DFT results

| Formula | Space group | System | Functional | Work function [eV] |
|---|---|---|---|---|
| tetragonal strontium calcium bismuth fluoride (Sr6CaBi2F10) | I4/mmm | (109) facet | r2SCAN | 2.58 |
| cubic calcium yttrium oxide (Ca3YO4) | Pm-3m | (110) facet | r2SCAN | 2.48 |
| Sc2Al5Si | P4/mmm | (113) surface | r2SCAN+rVV10 | 4.13 |
| orthorhombic rhenium phosphide (ReP3) | Pnma | (011) facet | r2SCAN | 5.13 |
| trigonal N2 S1 Y3 | P-3m1 | (01-14) facet | r2SCAN | 1.93 |
| RhIrO4 | Cmmm | (010) surface | r2SCAN | 6.21 |
| MnAg3 | Imma | (112) surface | r2SCAN | 4.27 |
| orthorhombic dysprosium magnesium boride (DyMgB4) | Cmmm | (131) facet | r2SCAN | 3.58 |